Simulation summary

Calculations on the (201) surface of ZrPd6Zn (P4/mmm) with r2SCAN yield a hydrogen adsorption energy calculated with the r²SCAN functional of -0.79 eV, a ΔE_ads(OOH) at the r²SCAN level of 2.156 eV and a r2SCAN adsorption energy of H relative to that of OOH of -2.94 eV.
Calculations on a V₆Ni₁₆Si₇ G-phase(111) slab (slab: large) with r2SCAN yield a hydrogen adsorption energy calculated with the r²SCAN functional of -1.07 eV, a ΔE_ads(OH) at the r²SCAN level of -2.04 eV and a r2SCAN adsorption energy of H relative to that of OH of 0.96 eV.